Computed values

According to r2SCAN+rVV10, bis(2,4-dimethylpentadienyl)ruthenium adsorbed on a full inhibitor layer of (dimethylamino)trimethylsilane (bound by SiMe3(NMe2) → SiC5H14N* + ½ H2; 1.9 per nm²) on clean Ru(0001) surface (lateral cell area: 1.57 nm²) has a shortest intermolecular H···H contact (molecule to inhibitor) of 2.12 Å, a height of the precursor's Ru relative to the undisturbed layer's topmost non-H atom of 2.3 Å and a total Bader charge of the adsorbed molecule of 0.01 e.